Ca2SrZn3 (P4/mmm, #123); MACE-MPA-0 (machine-learned potential); modulus of rigidity (Hill average) 18.93 GPa; polycrystalline Young's modulus (Hill) 46.04 GPa; c11 49.66 GPa; c12 15.86 GPa; c13 16.36 GPa; c33 46.56 GPa
Ni5RhTi6 (C2/m, #12); MACE-MPA-0 (machine-learned potential); modulus of rigidity (Hill average) 29.81 GPa; polycrystalline Young's modulus (Hill) 83.45 GPa; Voigt-Reuss-Hill Poisson ratio ν_VRH 0.400; longitudinal wave velocity of the polycrystalline aggregate 5.099 km/s; shear sound speed (polycrystalline) 2.083 km/s; Debye temperature (elastic) 292.9 K
Al5BaZn2 (Immm, #71); PET-MAD-S 1.6 (machine-learned potential); modulus of rigidity (Hill average) 40.21 GPa; polycrystalline Young's modulus (Hill) 99.53 GPa; Voigt-Reuss-Hill Poisson ratio ν_VRH 0.237; longitudinal wave velocity of the polycrystalline aggregate 5.265 km/s; shear sound speed (polycrystalline) 3.089 km/s; Debye temperature (elastic) 376.6 K
CoFeGaSi (F-43m, #216); PET-OMat-S (machine-learned potential); modulus of rigidity (Hill average) 84.15 GPa; polycrystalline Young's modulus (Hill) 221.3 GPa; c11 292.8 GPa; c12 153.0 GPa; c44 95.25 GPa; Voigt-Reuss-Hill Poisson ratio ν_VRH 0.315
BrClH4Hg2N2 (Pmm2, #25); HSE06+D3; modulus of rigidity (Hill average) 9.87 GPa; polycrystalline Young's modulus (Hill) 26.85 GPa; ΔE_mix vs. Pmma H2HgNCl and Pmma H2HgNBr 3.268 meV per atom; Voigt-Reuss-Hill Poisson ratio ν_VRH 0.360; longitudinal wave velocity of the polycrystalline aggregate 2.805 km/s; shear sound speed (polycrystalline) 1.312 km/s
GaGe4Ni2Sc4 (C2/m, #12); SevenNet-0 (machine-learned potential); modulus of rigidity (Hill average) 33.89 GPa; polycrystalline Young's modulus (Hill) 92.09 GPa; Voigt-Reuss-Hill Poisson ratio ν_VRH 0.358; longitudinal wave velocity of the polycrystalline aggregate 5.125 km/s; shear sound speed (polycrystalline) 2.407 km/s; Debye temperature (elastic) 313.9 K
K3RbAl4As4O2 (P1); SevenNet-0+D3(BJ) (machine-learned potential); modulus of rigidity (Hill average) 14.47 GPa; polycrystalline Young's modulus (Hill) 37.28 GPa; maximum phonon frequency at Γ (simulation cell) 660.4 cm⁻¹; ΔE_mix vs. C2/m Rb2Al2As2O and C2/m K2Al2As2O 1.326 meV per atom; Voigt-Reuss-Hill Poisson ratio ν_VRH 0.288; longitudinal wave velocity of the polycrystalline aggregate 3.821 km/s
Ga2Se4Te (I4/m, #87); HSE06; modulus of rigidity (Hill average) 18.35 GPa; polycrystalline Young's modulus (Hill) 38.89 GPa; c11 40.68 GPa; c12 -15.33 GPa; c13 6.14 GPa; c33 80.37 GPa
Cd4SeS3 (Amm2); PET-OMAD-S (machine-learned potential); modulus of rigidity (Hill average) 15.61 GPa; polycrystalline Young's modulus (Hill) 42.97 GPa; Voigt-Reuss-Hill Poisson ratio ν_VRH 0.376; longitudinal wave velocity of the polycrystalline aggregate 3.934 km/s; shear sound speed (polycrystalline) 1.754 km/s; Debye temperature (elastic) 200.0 K
InNi10Sn5 (Immm, #71); PET-OMat-S (machine-learned potential); modulus of rigidity (Hill average) 32.47 GPa; polycrystalline Young's modulus (Hill) 90.12 GPa; maximum phonon frequency at Γ (simulation cell) 255.6 cm⁻¹; Voigt-Reuss-Hill Poisson ratio ν_VRH 0.388; longitudinal wave velocity of the polycrystalline aggregate 4.364 km/s; shear sound speed (polycrystalline) 1.868 km/s
AgRh2Zn3 (Cmmm, #65); PET-MAD-S 1.6 (machine-learned potential); modulus of rigidity (Hill average) 60.47 GPa; polycrystalline Young's modulus (Hill) 160.0 GPa; Voigt-Reuss-Hill Poisson ratio ν_VRH 0.323; longitudinal wave velocity of the polycrystalline aggregate 4.764 km/s; shear sound speed (polycrystalline) 2.436 km/s; Debye temperature (elastic) 338.4 K
Ag2SSnTe2 (Cmc2_1, #36); PET-OMAD-S (machine-learned potential); modulus of rigidity (Hill average) 12.49 GPa; polycrystalline Young's modulus (Hill) 34.31 GPa; Voigt-Reuss-Hill Poisson ratio ν_VRH 0.373; longitudinal wave velocity of the polycrystalline aggregate 3.229 km/s; shear sound speed (polycrystalline) 1.453 km/s; Debye temperature (elastic) 158.7 K
ZnIn2Se2S2 (Cmm2); PET-OMat-S (machine-learned potential); modulus of rigidity (Hill average) 20.06 GPa; polycrystalline Young's modulus (Hill) 51.01 GPa; maximum phonon frequency at Γ (simulation cell) 294.9 cm⁻¹; ΔE_mix vs. P-42m ZnIn2Se4 and P-42m ZnIn2S4 2.203 meV per atom; Voigt-Reuss-Hill Poisson ratio ν_VRH 0.271; longitudinal wave velocity of the polycrystalline aggregate 3.719 km/s
Cs3InF4 (R3m); PET-MAD-S 1.6+D3(BJ) (machine-learned potential); modulus of rigidity (Hill average) 9.34 GPa; polycrystalline Young's modulus (Hill) 24.67 GPa; c11 36.06 GPa; c12 17.94 GPa; c13 16.36 GPa; c33 33.34 GPa
Au4Cu2Li2Zn (C2/m, #12); PET-OMAD-S (machine-learned potential); modulus of rigidity (Hill average) 34.27 GPa; polycrystalline Young's modulus (Hill) 93.20 GPa; maximum phonon frequency at Γ (simulation cell) 387.9 cm⁻¹; ΔE_mix vs. C2/m Au4Cu2Zn3 and C2/m Au4Cu2Li3 -14.39 meV per atom; Voigt-Reuss-Hill Poisson ratio ν_VRH 0.360; longitudinal wave velocity of the polycrystalline aggregate 3.508 km/s
Sc2Y3 (C2/c, #15); PET-MAD-S 1.6 (machine-learned potential); modulus of rigidity (Hill average) 25.21 GPa; polycrystalline Young's modulus (Hill) 62.67 GPa; Voigt-Reuss-Hill Poisson ratio ν_VRH 0.243; longitudinal wave velocity of the polycrystalline aggregate 4.336 km/s; shear sound speed (polycrystalline) 2.527 km/s; Debye temperature (elastic) 268.6 K
Cl6CsNaRbY (F-43m, #216); PBEsol; modulus of rigidity (Hill average) 10.96 GPa; polycrystalline Young's modulus (Hill) 28.04 GPa; maximum phonon frequency at Γ (simulation cell) 289.9 cm⁻¹; Voigt-Reuss-Hill Poisson ratio ν_VRH 0.279; longitudinal wave velocity of the polycrystalline aggregate 3.441 km/s; shear sound speed (polycrystalline) 1.904 km/s
Cu2GeHgS2Se2 (Fmm2, #42); PBEsol; modulus of rigidity (Hill average) 25.79 GPa; polycrystalline Young's modulus (Hill) 69.12 GPa; Voigt-Reuss-Hill Poisson ratio ν_VRH 0.340; longitudinal wave velocity of the polycrystalline aggregate 4.164 km/s; shear sound speed (polycrystalline) 2.050 km/s; Debye temperature (elastic) 248.2 K
Ga2InO6Sc (Imm2, #44); MACE-MPA-0 (machine-learned potential); modulus of rigidity (Hill average) 72.06 GPa; polycrystalline Young's modulus (Hill) 188.7 GPa; maximum phonon frequency at Γ (simulation cell) 628.2 cm⁻¹; ΔE_mix vs. P63/mmc InGaO3 and P63/mmc ScGaO3 14.62 meV per atom; Voigt-Reuss-Hill Poisson ratio ν_VRH 0.309; longitudinal wave velocity of the polycrystalline aggregate 6.819 km/s
Al6As3PSb2 (Pm, #6); PBEsol; modulus of rigidity (Hill average) 35.92 GPa; polycrystalline Young's modulus (Hill) 91.29 GPa; Voigt-Reuss-Hill Poisson ratio ν_VRH 0.271; hardness (Vickers, empirical estimate) 5.424 GPa
Ir5Rh4 (I4/mmm, #139); PET-MAD-S 1.6 (machine-learned potential); modulus of rigidity (Hill average) 176.1 GPa; polycrystalline Young's modulus (Hill) 435.5 GPa; c11 529.4 GPa; c12 118.4 GPa; c13 180.1 GPa; c33 463.2 GPa
SrInP (Pnma); PET-MAD-S 1.6 (machine-learned potential); modulus of rigidity (Hill average) 30.84 GPa; polycrystalline Young's modulus (Hill) 76.42 GPa; Voigt-Reuss-Hill Poisson ratio ν_VRH 0.239; longitudinal wave velocity of the polycrystalline aggregate 4.379 km/s; shear sound speed (polycrystalline) 2.564 km/s; Debye temperature (elastic) 280.3 K
CoFe2Pt3 (P4/mmm, #123); MACE-MPA-0 (machine-learned potential); modulus of rigidity (Hill average) 95.96 GPa; polycrystalline Young's modulus (Hill) 251.0 GPa; c11 395.1 GPa; c12 109.1 GPa; c13 170.1 GPa; c33 277.6 GPa
CdHgMg4Se6 (P1, #1); MACE-MPA-0+D3(BJ) (machine-learned potential); modulus of rigidity (Hill average) 15.33 GPa; polycrystalline Young's modulus (Hill) 41.60 GPa; maximum phonon frequency at Γ (simulation cell) 284.7 cm⁻¹; ΔE_mix vs. Cc Mg2CdSe3 and Cc Mg2HgSe3 -0.242 meV per atom; Voigt-Reuss-Hill Poisson ratio ν_VRH 0.357; longitudinal wave velocity of the polycrystalline aggregate 3.906 km/s